First-principles data

Crystal & Symmetry & System & Functional & Remark & Result \\
\hline
GaSb (gallium antimonide) & #216 & P_Sb at the Sb core of the 90° Shockley partial dislocation, Burgers vector 1/6⟨112⟩, line along ⟨110⟩, glide plane (111), core structure: glide set, with the double-period reconstruction, one defect per 17.3 Å of line & HSE06 on r2SCAN geometries & not checked against measurements; an electronic state is unsure & ground-state charge of the core-segregated defect with E_F at the middle of the band gap 0.00 e; thermodynamically stable defect charge state in bulk, midgap Fermi level 0.00 e \\
one Tl atom dissolved in the fluorosilicate dielectric (SiOF) with 7% F & - & E_F − E_VBM = E_g/2 & r2SCAN+rVV10 on r2SCAN geometries & not checked against measurements; the glass is a bond-switching model & most stable charge state 1 e \\
In atom inserted into amorphous La₂Si₂O₇ & - & E_F − E_VBM = E_g/2 & DD-PBE0 on r2SCAN geometries & not checked against measurements; a learned potential made the glass & most stable charge state 3 e \\
SiC & P63mc & Cu on Si's site at the C core of the basal 90° Shockley partial, 4H polytype, Burgers vector 1/3⟨1-100⟩, line along ⟨11-20⟩, glide plane (0001), core structure: glide set, with the single-period reconstruction, one defect per 12.3 Å of line & HSE06 on r2SCAN geometries & not checked against measurements & ground-state charge of the core-segregated defect with E_F at the middle of the band gap 0.00 e; thermodynamically stable defect charge state in bulk, midgap Fermi level -1 e; ε(+1/0) − E_VBM,bulk at the core 0.80 eV; ε(0/-1) − E_VBM,bulk at the core 1.64 eV; ε(-1/-2) − E_VBM,bulk at the core 2.07 eV; bulk defect level (+1/0) above E_v 0.05 eV \\
GaN (gallium(III) nitride) & #186 & Zn replacing Ga at a mixed edge–screw threading dislocation with an a+c Burgers vector, slip vector 1/3⟨11-23⟩, slip plane (11̄00), line sense [0001], minimum-energy core found, single defect in a cell 10.4 Å long along the line & HSE06 on r2SCAN geometries & not checked against measurements & ground-state charge of the core-segregated defect with E_F at the middle of the band gap -1 e; thermodynamically stable defect charge state in bulk, midgap Fermi level -1 e; ε(+1/0) − E_VBM,bulk at the core 1.26 eV; ε(0/-1) − E_VBM,bulk at the core 1.33 eV; bulk defect level (0/-1) above E_v 0.27 eV \\
Ga atom inserted into amorphous La₂Si₂O₇ & - & E_F − E_VBM = E_g/2 & PBEsol on r2SCAN geometries & not checked against measurements; a learned potential made the glass & most stable charge state 3 e \\
Co atom inserted into amorphous Ge₂As₃Se₅ & - & E_F − E_VBM = E_g/2 & DD-PBE0 on r2SCAN geometries & not checked against measurements; a learned potential made the glass; the guest binds to a flaw of the glass in some cells & most stable charge state 1 e \\
Au atom inserted into amorphous La₂O₃ & - & E_F − E_VBM = E_g/2 & r2SCAN & not checked against measurements; a learned potential made the glass & most stable charge state 1 e \\